Selenium on the silver sublattice at the γ_us configuration for (111) slip by 1/6[11-2] in Ag (Fm-3m) was studied in RPBE on r²SCAN geometries (remark: not checked against measurements), where its segregation energy at the site closest to the fault plane (negative = bound) equals -0.067 eV.
Within rev-vdW-DF2, stepped Rh(211) with one Rh atom at a depth of 4.5 Å replaced by Zn (remark: this method missed its lab check on pure metals) is found to have a substitution energy of Zn for Rh relative to bulk Zn and bulk Rh of -0.30 eV.
a supported Co_5 cluster on θ-TaN(0001) terminated by a complete NH layer at the next N positions was studied in GGA-PBEsol (remark: an idealized termination; the same calculation in r2SCAN+rVV10 missed its lab check; reactions weren't searched for, so a lower one may exist), where its ΔE (surface-bond-breaking vs lowest-energy intact configuration) equals -1.40 eV.
Within binary-encounter-Bethe (BEB) theory on Hartree-Fock orbitals with an ωB97M-V threshold, gaseous SbOF (name: fluorooxoantimony) (remark: not checked against measurements) is found to have a total electron-impact ionization cross section Q_ion(12 eV) of 0.124 Å², a total electron-impact ionization cross section Q_ion(15 eV) of 0.706 Å², a total electron-impact ionization cross section Q_ion(20 eV) of 1.86 Å², a total electron-impact ionization cross section Q_ion(30 eV) of 3.77 Å², a total electron-impact ionization cross section Q_ion(50 eV) of 5.49 Å² and a total electron-impact ionization cross section Q_ion(70 eV) of 6.02 Å².
tetragonal (P42/nmc) HfO2 with Sr on 6.25% of the cation sites and compensating vacancies on 3.12% of the O sites (clamped to the polar phase's (111) plane at -2% biaxial strain, in its own lowest orientation, one quasi-random Hf30Sr2O62 cell) was studied in r²SCAN (remark: the same calculation in r2SCAN+rVV10 missed its lab check; the tetragonal cell is distorted, and is tetragonal only on average), where its orientationally averaged static dielectric constant, clamped cell equals 27.2, its static ε_zz at fixed strain, z along the film normal and the fourfold axis at about 55° to z equals 27.6, its lowest principal clamped static permittivity ε^S equals 24.8, its intermediate principal clamped static permittivity ε^S equals 28.2 and its largest principal static dielectric constant at fixed strain equals 28.5.
P_Se defect in a free-standing InSe monolayer was studied in HSE (remark: such sites, shapes and spins missed their lab check), where its total spin magnetization for charge state +1 equals 0.0 μB, its nearest-neighbour P–In distance in charge state +1 equals 2.45 Å, its Bader partial charge on the P atom, cell charge +1 equals -0.97 e, its total spin magnetization for charge state 0 equals 1 μB, its nearest-neighbour P–In distance in charge state 0 equals 2.53 Å and its Bader partial charge on the P atom, cell charge 0 equals -0.72 e.
A Zn atom (bonded to 4 O; 2.96 Å from the defect) at an O vacancy holding two H (charge +2; as one H on metal and a hydroxyl; the missing O was bonded to 2 In and 1 Ga; nearest metals Ga at 1.9 Å, In at 2.0 Å, In at 2.3 Å, Ga at 3.3 Å and Zn at 3.6 Å) in amorphous InGaZnO4 quenched at 3 K/ps was studied in r²SCAN (remark: not checked against measurements; a learned potential made the glass; without the cell's charged background, about 0.2 eV higher per unit of positive charge; with the core hole its sign may differ), where its initial-state Zn 1s core-level binding energy shift relative to the Zn average in the defect-free film equals -0.31 eV and its initial-state ΔBE(Zn 1s) vs. the same atom without the defect equals 0.06 eV.
Within PBE0-D3(BJ)//ωB97X-D3(BJ), the gas-phase dissociative electron attachment e⁻ + SiMeF3 → SiF3⁻ + CH3 (remark: not checked against measurements) is found to have a thermochemical onset at 0 K of 1.93 eV.
a rearranged form of fluorinated rutile TiO2(110), with terminal F and bridging F, after replacing 3.5 O per nm² by 2 F each (1.15 nm² cell) was studied in r²SCAN+rVV10 (remark: a rebuilt layer, which a real surface needn't reach; sensitive to the slab's thickness), where its number of severed backbonds in the slab cell equals 5.
Within harmonic transition-state theory on r²SCAN+rVV10//rev-vdW-DF2, the reaction Ti(C6H6)* → Ti(cyclo[CCHCHCHCHCH])* + H* on N/Ti-terminated TiN(100) (remark: the same calculation in rev-vdW-DF2 missed its lab check on barriers) is found to have a log10 of the rate constant of the forward reaction in s⁻¹ at 200 °C of -2.5, a log10 of the rate constant of the forward reaction in s⁻¹ at 300 °C of 0.1, a log10 of the rate constant of the forward reaction in s⁻¹ at 400 °C of 1.9 and a log10(k_rev/s⁻¹) at 300 °C, per site at unit coverages of 6.9.
A Mn atom occupying a Zn lattice site (Mn_Zn) in OZn (net spin 4 μB at charge +1 and 5 μB at charge 0) was studied in r²SCAN (remark: this method missed its lab check), where its (+1/0) defect level above the top of the valence band equals 0.57 eV and its (+1/0) defect level below the bottom of the conduction band equals 0.68 eV.
Within HSE06 on r²SCAN geometries, an O atom (bonded to 1 In and 3 Zn; 2.13 Å from the defect) at interstitial H (charge -1; as a hydroxyl; nearest metals Zn at 2.4 Å, In at 2.5 Å, Zn at 2.6 Å, In at 2.6 Å and Zn at 2.8 Å) in a-InZnO (In:Zn = 1:3) (remark: such values missed their lab check; a learned potential made the glass; metals trap two of the electrons, and in HSE06 such forms are almost never as stable as charge +1; includes a lasting rearrangement of the glass) is found to have a C_Q(¹⁷O) of -2.15 MHz.
A Sb atom occupying a Si lattice site (Sb_Si) in β-N4Si3 (P6_3/m) (net spin 1 μB at charge 0 and 0 μB at charge -1, in a metastable form at charge -1) was studied in HSE06 + one-dimensional multiphonon theory (remark: one charge is never the lowest (negative U); depends on where the coupling is taken; such values missed their lab check badly, and real capture can be far faster), where its electron trapping cross-section at 300 K, direct multiphonon mechanism, trap charge 0 before capture equals 5.1e-16 cm², its electron trapping cross-section at 150 K, direct multiphonon mechanism, trap charge 0 before capture equals 3e-16 cm², its electron trapping cross-section at 450 K, direct multiphonon mechanism, trap charge 0 before capture equals 9.5e-16 cm², its direct multiphonon rate coefficient for electron capture at T = 300 K into the defect with initial charge q = 0 equals 7e-09 cm³/s and its activation energy of the electron capture cross-section near 300 K, charge state 0 equals 0.03 eV.
Within scalar-relativistic r²SCAN, a free pair of neutral aluminum and rhodium atoms (lowest electronic state found, spin-unrestricted) is found to have a S² expectation value at an internuclear distance of 1.1 Å of 0.00, a S² expectation value at an internuclear distance of 1.2 Å of 0.00, a S² expectation value at an internuclear distance of 1.3 Å of 0.00, a S² expectation value at an internuclear distance of 1.4 Å of 0.00, a S² expectation value at an internuclear distance of 1.5 Å of 0.00 and a S² expectation value at an internuclear distance of 1.6 Å of 0.00.
Within r²SCAN+rVV10, one Mo atom on suspended single-layer 1H-WSe2 with one O substituting for Se on the upper side (at its deepest site) (remark: a lower state that displaces an atom of the sheet isn't counted) is found to have a Δz from the sheet mid-plane (positive upward) of -1.54 Å, a q_Bader(Mo) of 0.81 e, a site-projected moment of Mo (Hirshfeld scheme) of 0.00 μB, a spin moment of the whole cell (N↑ − N↓) of 0 μB, a nearest-neighbor Mo–W distance of 2.19 Å and a nearest-neighbor Mo–Se distance of 2.39 Å.
Within r²SCAN+rVV10, the reaction NH3(g) → NH2* + H* (dissociative adsorption) at facing atoms of two dimer rows (bare Si and bare Si) on bare (001) face of silicon in its (2×1) phase (2.36 nm² cell) (remark: not checked against measurements; the path was followed in a higher electronic state) is found to have a relative energy of the product (non-interacting reactants taken as zero) of -2.24 eV.
Within scalar-relativistic r²SCAN, a free pair of neutral cobalt and ruthenium atoms (lowest electronic state found) is found to have an E_HOMO at R = 1.3 Å of -3.37 eV, an E_HOMO at R = 1.4 Å of -3.42 eV, an E_HOMO at R = 1.5 Å of -4.04 eV, an E_HOMO at R = 1.6 Å of -3.88 eV, an E_HOMO at R = 1.8 Å of -4.45 eV and an E_HOMO at R = 2 Å of -4.17 eV.
the gas-phase dissociative ionization e⁻ + 1,4-C6H4(NH2)2 → C6H6N⁺ (SMILES Nc1cc[c]cc1) + NH2 + 2 e⁻ (parent molecule: 1,4-diaminobenzene) was studied in CCSD(T)//ωB97X-D3(BJ), where its thermochemical onset at 0 K equals 12.07 eV.
Interstitial P in C (Fd-3m) was studied in DD-RSH-CAM (remark: a lower state may be missing; a charge may not be stable; a further charge may be stable; this method missed its lab check), where its q_max (stable charge states) equals 1 e.
Within TASK on r²SCAN geometries, Ge-doped GaN (P63mc, 2.78% of Ga sites substituted, 1.2×10²¹ cm⁻³) (periodic array of neutral dopants, at the undoped r2SCAN lattice, no spin-orbit coupling) (remark: the same calculation in HSE06 missed its lab check) is found to have a theoretical energy gap change of the dopant-free host with an equal number of excess electrons in a homogeneous neutralizing background of -0.045 eV, an optical gap widening in a charged cell of the undoped host with as many extra electrons and a uniform positive background of 1.480 eV, a Drude effective mass of the pure host with as many conduction electrons on a homogeneous positive background of 0.444 mₑ and an unscreened ω_p of the jellium-compensated pristine host at equal electron concentration of 1.95 eV.
Within r²SCAN+rVV10//rev-vdW-DF2, BO adsorbed on Al-terminated θ-CuAl2(001) (remark: the same calculation in rev-vdW-DF2 missed its lab check) is found to have a formation energy w.r.t. BH3(g) + H2O(g) + H2(g) of -1.73 eV.
Within rev-vdW-DF2, adsorbed layer of Ta atoms on Si-terminated TaSi2(10-12) (1.53 nm² cell) (remark: the surface itself rearranges; lies above a mixture of thinner and denser layers in rev-vdW-DF2; may be far too high, as forms that rebuild the surface were set aside) is found to have a φ (coverage 5.9 nm⁻²) of 4.14 eV, a mean atoms-in-molecules (Bader) net charge per adsorbate at 5.9 per square nanometre of 0.60 e, a φ (coverage 9.8 nm⁻²) of 4.00 eV, a mean atoms-in-molecules (Bader) net charge per adsorbate at 9.8 per square nanometre of 0.46 e, a φ (coverage 15.7 nm⁻²) of 4.39 eV and a mean atoms-in-molecules (Bader) net charge per adsorbate at 15.7 per square nanometre of 0.28 e.
Within r²SCAN+rVV10, polar orthorhombic (Pca21) Hf0.5Zr0.5O2 with S on 3.12% of the anion sites (stress-free, one quasi-random Hf16Zr16O62S2 cell, uniform polarization reversal with oxygen crossing the cation planes, through Pbcm) is found to have a cell volume per cation at the saddle point of 33.46 Å^3 and a theoretical E_g (at the transition state) of 3.12 eV.
Within r²SCAN + transition-state theory with a kT/h prefactor, an unsaturated As bond with As, Ga and In back-bonds, one each, near the interface of Al2O3 on As-terminated In0.5Ga0.5As(001) (1.3 Å into the In0.5Ga0.5As from interface 1, the upper As-terminated (001) face of In0.5Ga0.5As against Al2O3, total charge 0, reaction: As-H + H′2 → As-H′ + HH′) (remark: one path at one site in one model; not checked against measurements) is found to have a log10 k_f (k_f in s⁻¹, ZPE-corrected) at 125 °C of -12.9, a log10 k_f (k_f in s⁻¹, ZPE-corrected) at 400 °C of -2.1, a decadic logarithm of the ZPVE-corrected rate constant of the reverse reaction in s⁻¹ at 125 °C of -7.5 and a decadic logarithm of the ZPVE-corrected rate constant of the reverse reaction in s⁻¹ at 400 °C of 1.0.
gaseous Cp (name: cyclopentadienyl radical) was studied in binary-encounter-Bethe (BEB) theory on Hartree-Fock orbitals with an ωB97M-V threshold (remark: not checked against measurements), where its total electron-impact ionization cross section Q_ion(70 eV) equals 10.7 Å², its total electron-impact ionization cross section Q_ion(100 eV) equals 10.4 Å², its total electron-impact ionization cross section Q_ion(200 eV) equals 8.24 Å², its total electron-impact ionization cross section Q_ion(500 eV) equals 4.83 Å² and its total electron-impact ionization cross section Q_ion(1000 eV) equals 2.92 Å².
an isolated pair of neutral Rb and Ta atoms (lowest electronic state found) was studied in scalar-relativistic r²SCAN, where its energy difference ΔE between the second-lowest and lowest electronic configurations found at a separation of 0.45 Å equals 0.56 eV, its energy difference ΔE between the second-lowest and lowest electronic configurations found at a separation of 0.5 Å equals 0.98 eV, its energy difference ΔE between the second-lowest and lowest electronic configurations found at a separation of 0.6 Å equals 0.90 eV, its energy difference ΔE between the second-lowest and lowest electronic configurations found at a separation of 0.7 Å equals 0.86 eV, its energy difference ΔE between the second-lowest and lowest electronic configurations found at a separation of 0.8 Å equals 0.82 eV and its energy difference ΔE between the second-lowest and lowest electronic configurations found at a separation of 0.9 Å equals 0.81 eV.
Within RPBE//r²SCAN+rVV10, the removal of one surface atom as AlCl3(g) on initially bare α-Al2O3(0001), after replacing 5.1 O per nm² by 2 Cl each (1.37 nm² cell) (remark: not checked against measurements; a rebuilt layer, which a real surface needn't reach; an upper bound) is found to have a minimum removal energy over the sites sampled, any ligands coming from the surface of 0.11 eV.
a free pair of neutral potassium and cadmium atoms (lowest electronic state found, head-on collision, by centre-of-mass energy) was studied in scalar-relativistic LDA (remark: not checked against measurements), where its minimum internuclear distance at a collision energy of 1 eV equals 2.452 Å, its minimum internuclear distance at a collision energy of 3 eV equals 2.115 Å, its minimum internuclear distance at a collision energy of 10 eV equals 1.712 Å, its minimum internuclear distance at a collision energy of 30 eV equals 1.393 Å, its minimum internuclear distance at a collision energy of 100 eV equals 1.074 Å and its minimum internuclear distance at a collision energy of 300 eV equals 0.820 Å.
Within DD-PBE0 on HSE06 geometries, the vacancy–Si complex (V_Ga–Si_Ga) in GaN (charge +1, spin 3/2, about C1 symmetry, nucleus: Ga with 4 N at 1.93 to 1.94 Å, 1.94 Å from the atom with the most spin) (remark: a state with opposed spins is lower; the ground state is unsure; the isotropic part lacks core polarization) is found to have an isotropic hyperfine parameter a(⁶⁹Ga) of -31.5 MHz and a dipolar hyperfine coupling T(⁶⁹Ga) (A∥ = A_iso + 2T) of 1.04 MHz.
A Li atom occupying a Ga lattice site (Li_Ga) in monoclinic Ga2O3 (in its lowest form at each charge) was studied in HSE (remark: the supercell may bias an open shell's anisotropy; not checked against measurements), where its hydrostatic strain-induced shift in formation energy for charge state q = -1 at ΔV/V = -1.5%, with E_F at the valence band maximum equals 22 meV, its hydrostatic strain-induced shift in formation energy for charge state q = -1 at ΔV/V = +1.5%, with E_F at the valence band maximum equals -32 meV, its ΔE_form (-2% biaxial strain, (001) plane, q = -1, E_F at VBM) equals 15 meV, its ΔE_form (+2% biaxial strain, (001) plane, q = -1, E_F at VBM) equals -159 meV, its strain-induced shift in formation energy for charge state q = -1 with E_F at the valence band maximum, uniaxial stress along [100], ε = -1% equals 7 meV and its strain-induced shift in formation energy for charge state q = -1 with E_F at the valence band maximum, uniaxial stress along [100], ε = +1% equals -10 meV.
A Si atom occupying a Zn lattice site (Si_Zn) in SeZn was studied in r²SCAN, where its nearest-neighbour Si–Se distance, charge state +2 equals 2.32 Å and its Si dopant offset from the lattice site at q = +2 equals 0.00 Å.
Measurements on PdO (P42/mmc) find a = 3.036, c = 5.327 Å (0% H2O end of hydrated oxide series, X-ray diffraction). tetragonal PdO (P42/mmc) was studied in GGA-PBEsol, where its length of lattice vector a equals 3.035 Å and its c equals 5.340 Å.